Calculated properties

[r2SCAN] Ni3InH (space group P6_3/mmc, No. 194), element: H: E_hull after complete H extraction = 54 meV atom⁻¹